[r²SCAN] orthorhombic ScAgGa4 in Immm: bare intraband plasma frequency ħω_p = 5.75 eV, smallest principal Drude plasma energy ħω_p = 4.78 eV, first (lowest) plasmon energy = 13.79 eV, localized surface plasmon resonance quality factor −ε1/ε2 at 633 nm = 0.28, solar-weighted absorptance of an optically thick sample = 32 %, fraction of daylight transmitted by a 10-nm-thick film = 15 %
[r²SCAN] tetragonal Zr2Ru5AlSi2 in P4/mbm: bare intraband plasma frequency ħω_p = 2.48 eV, smallest principal Drude plasma energy ħω_p = 1.52 eV, first (lowest) plasmon energy = 20.91 eV, solar-weighted absorptance of an optically thick sample = 50 %, fraction of daylight transmitted by a 10-nm-thick film = 20 %, hyperbolic window width = 0.00 eV
[r²SCAN] orthorhombic Ta6Mo5Ga in Immm: bare intraband plasma frequency ħω_p = 4.27 eV, smallest principal Drude plasma energy ħω_p = 4.04 eV, first (lowest) plasmon energy = 22.75 eV, solar-weighted absorptance of an optically thick sample = 38 %, fraction of daylight transmitted by a 10-nm-thick film = 17 %, hyperbolic window width = 0.00 eV
[r²SCAN] monoclinic Ca2Ir2InGe3 in Cm: bare intraband plasma frequency ħω_p = 4.12 eV, smallest principal Drude plasma energy ħω_p = 3.25 eV, first (lowest) plasmon energy = 15.97 eV, localized surface plasmon resonance quality factor −ε1/ε2 at 633 nm = 0.05, solar-weighted absorptance of an optically thick sample = 46 %, fraction of daylight transmitted by a 10-nm-thick film = 34 %
[r²SCAN] rhombohedral Y2Zn12Ga5 in R-3m: bare intraband plasma frequency ħω_p = 4.29 eV, smallest principal Drude plasma energy ħω_p = 3.58 eV, first (lowest) plasmon energy = 13.25 eV, localized surface plasmon resonance quality factor −ε1/ε2 at 633 nm = 0.30, solar-weighted absorptance of an optically thick sample = 29 %, fraction of daylight transmitted by a 10-nm-thick film = 11 %
[r²SCAN] monoclinic U2Mn2C3 in C2/m: bare intraband plasma frequency ħω_p = 1.60 eV, smallest principal Drude plasma energy ħω_p = 0.97 eV, first (lowest) plasmon energy = 17.03 eV, localized surface plasmon resonance quality factor −ε1/ε2 at 633 nm = 0.01, solar-weighted absorptance of an optically thick sample = 41 %, fraction of daylight transmitted by a 10-nm-thick film = 20 %
[r²SCAN] tetragonal Rh3ZnAl2 in P4/mmm: bare intraband plasma frequency ħω_p = 5.03 eV, smallest principal Drude plasma energy ħω_p = 4.59 eV, first (lowest) plasmon energy = 19.71 eV, solar-weighted absorptance of an optically thick sample = 44 %, fraction of daylight transmitted by a 10-nm-thick film = 27 %, hyperbolic window width = 0.00 eV
[r²SCAN] tetragonal TiRh: bare intraband plasma frequency ħω_p = 5.44 eV, smallest principal Drude plasma energy ħω_p = 4.88 eV, first (lowest) plasmon energy = 11.86 eV, localized surface plasmon resonance quality factor −ε1/ε2 at 633 nm = 0.04, solar-weighted absorptance of an optically thick sample = 41 %, fraction of daylight transmitted by a 10-nm-thick film = 25 %
[r²SCAN] La5Ni5Cu2 in C2/m: bare intraband plasma frequency ħω_p = 2.70 eV, smallest principal Drude plasma energy ħω_p = 2.19 eV, first (lowest) plasmon energy = 11.37 eV, localized surface plasmon resonance quality factor −ε1/ε2 at 633 nm = 0.12, solar-weighted absorptance of an optically thick sample = 40 %, fraction of daylight transmitted by a 10-nm-thick film = 22 %
[r²SCAN] tetragonal Ni3CuAl4 in P4/mmm: bare intraband plasma frequency ħω_p = 6.54 eV, smallest principal Drude plasma energy ħω_p = 6.01 eV, first (lowest) plasmon energy = 17.80 eV, solar-weighted absorptance of an optically thick sample = 37 %, fraction of daylight transmitted by a 10-nm-thick film = 23 %, hyperbolic window width = 0.00 eV
[r²SCAN] Sc4AuC2Sb in P-6m2: bare intraband plasma frequency ħω_p = 3.89 eV, smallest principal Drude plasma energy ħω_p = 1.17 eV, first (lowest) plasmon energy = 12.98 eV, solar-weighted absorptance of an optically thick sample = 49 %, fraction of daylight transmitted by a 10-nm-thick film = 26 %, hyperbolic window width = 0.00 eV
[r²SCAN] hexagonal Sc2NiAl3 in P63/mmc: bare intraband plasma frequency ħω_p = 2.81 eV, smallest principal Drude plasma energy ħω_p = 2.49 eV, first (lowest) plasmon energy = 16.00 eV, solar-weighted absorptance of an optically thick sample = 44 %, fraction of daylight transmitted by a 10-nm-thick film = 23 %, hyperbolic window width = 0.00 eV
[r²SCAN] tetragonal Sr2Pt3CuGa4 in P-4m2: bare intraband plasma frequency ħω_p = 4.71 eV, smallest principal Drude plasma energy ħω_p = 3.36 eV, first (lowest) plasmon energy = 12.60 eV, localized surface plasmon resonance quality factor −ε1/ε2 at 633 nm = 0.72, solar-weighted absorptance of an optically thick sample = 32 %, fraction of daylight transmitted by a 10-nm-thick film = 32 %
[r²SCAN] orthorhombic Cu2Ag2Au3 in Cmmm: bare intraband plasma frequency ħω_p = 7.96 eV, smallest principal Drude plasma energy ħω_p = 7.20 eV, localized surface plasmon resonance quality factor −ε1/ε2 at 633 nm = 1.5, solar-weighted absorptance of an optically thick sample = 21 %, fraction of daylight transmitted by a 10-nm-thick film = 42 %, hyperbolic window width = 0.00 eV
[r²SCAN] orthorhombic Mg14NiCu in Amm2: bare intraband plasma frequency ħω_p = 5.59 eV, smallest principal Drude plasma energy ħω_p = 5.34 eV, first (lowest) plasmon energy = 11.20 eV, localized surface plasmon resonance quality factor −ε1/ε2 at 633 nm = 1.8, solar-weighted absorptance of an optically thick sample = 17 %, fraction of daylight transmitted by a 10-nm-thick film = 19 %
[r²SCAN] tetragonal RuPd4Al5 in P4/mmm: bare intraband plasma frequency ħω_p = 6.03 eV, smallest principal Drude plasma energy ħω_p = 4.61 eV, first (lowest) plasmon energy = 18.70 eV, localized surface plasmon resonance quality factor −ε1/ε2 at 633 nm = 1.0, solar-weighted absorptance of an optically thick sample = 34 %, fraction of daylight transmitted by a 10-nm-thick film = 51 %